Formula, Space group, System, Theory, Ionization potential [eV], observed
InGa2P2Sb, Cm, "(010) surface, 6.2 Å thick film", PBEsol, 5.12, -
CdCl2, R-3m, "sheet, 3 layers", HSE06@PBE, 8.91, -
CaCu2S2, P-3m1, "(11-20) surface, 3.8 Å thick film", r²SCAN, 4.09, -
CaZnTeO5, C2/c, "(110) surface, 10.1 Å film", HISS+SOC, 7.89, -
TiSn3S7Se, Pm, "freestanding sheet, thickness of 2 layers", LDA, 6.25, -
ordered Sn0.5Ge0.5Se, P21/m, "freestanding sheet, 1 ML", optB86b-vdW, 4.71, -
GeS2, Fdd2, "(010) surface, 15.0 Å film", HSE06, 6.98, -
Bi2Sb4SeTe8, C2/m, "sheet, 2 layers", rVV10, 5.07, -
NaHgSe, C2/m, "(010) surface, 13.4 Å thick film", HSE06, 5.31, -
rutile-type silicon(IV) oxide, -, "(110) surface, 8.9 Å thick film", PBEsol, 7.75, SiO2 (amorphous): ionisation energy 9.4 eV
ordered Mg0.5Cd0.5Se, Cm, "(010) surface, 10.6 Å thick film", optB86b-vdW, 6.06, -
CrAlSe3, Cmc21, "freestanding sheet, thickness of 2 layers", r²SCAN, 6.07, -
ordered ReS0.5Se1.5, P-1, "freestanding sheet, thickness of 3 layers", r2SCAN+D3(BJ), 5.46, -
SrCrF6, R-3m, "(11-20) surface, 7.1 Å thick film", r²SCAN, 8.14, -
Cs2PbBrI3, Immm, "(001) surface, 9.5 Å thick film", r²SCAN, 5.18, -
KClF2, R-3m, "(11-20) surface, 8.6 Å film", LDA, 6.54, -